When the Mössbauer signal from 119Sn nuclei in NiS3SnZr (space group Cmcm, No. 63) is calculated with r2SCAN+rVV10, the isomer shift against CaSnO3 or SnO2 (Sn) is 3.55 mm/s, the quadrupole splitting (Sn) is 1.76 mm/s, the field gradient Vzz (Sn) is -18.9 ×10²¹ V/m² and the field gradient's asymmetry (Sn) is 0.88.
When the Mössbauer signal from 119Sn nuclei in tetragonal Heusler FeRh2Sn is calculated with r2SCAN meta-GGA, the isomer shift against CaSnO3 or SnO2 (Sn) is 1.27 mm/s, the quadrupole splitting (Sn) is 0.23 mm/s, the field gradient Vzz (Sn) is -2.81 ×10²¹ V/m² and the field gradient's asymmetry (Sn) is 0.02.